Q: What does r²SCAN+rVV10 give for an O vacancy near the interface of nitrided SiO2 on the polar faces of 4H-SiC (2.3 Å into the amorphous SiO2 from interface 1, the Si face, (0001), of 4H-SiC against nitrided SiO2, total charge 0, reaction: among the atoms of Si-Si + HF, a step that breaks Si-Si and F-H and forms Si-H, Si-H and Si-F) (remark: one path at one site in one model; a more direct path may be much lower; not checked against measurements)?
A: The Ea,fwd is 1.59 eV and the Ea,rev is 1.41 eV.